| crystal | functional | remark | result |
|---|---|---|---|
| ZrNbOx glass (Zr:Nb = 77:23) | r2SCAN+rVV10 | a learned potential made the glass; this method failed its lab check; its conductivities tend to be low | kAF (T = 100 K) 0.483 W/(m·K); kAF (T = 150 K) 0.685 W/(m·K); kAF (T = 200 K) 0.830 W/(m·K); kAF (T = 250 K) 0.933 W/(m·K); kAF (T = 400 K) 1.10 W/(m·K); kAF (T = 500 K) 1.15 W/(m·K) |
| Si-Y-Al-O-N glass (cation ratio Si:Y:Al = 65:27:8, N/(N+O) = 0.2) | r2SCAN+rVV10 | a learned potential made the glass; this method failed its lab check; its conductivities tend to be low | kAF (T = 600 K) 1.03 W/(m·K) |
| zirconium hafnium silicon oxide glass (Hf/(Zr+Hf+Si) = 0.19, Si/(Zr+Hf+Si) = 0.08) | r2SCAN+rVV10 | a learned potential made the glass; this method failed its lab check; its conductivities tend to be low | kAF (T = 600 K) 1.11 W/(m·K) |
| amorphous Hf77Al15Zr8 oxynitride with 42% N | r2SCAN+rVV10 | a learned potential made the glass; this method failed its lab check; its conductivities tend to be low | kAF (T = 100 K) 0.399 W/(m·K); kAF (T = 150 K) 0.548 W/(m·K); kAF (T = 200 K) 0.666 W/(m·K); kAF (T = 250 K) 0.754 W/(m·K); kAF (T = 400 K) 0.902 W/(m·K); kAF (T = 500 K) 0.948 W/(m·K) |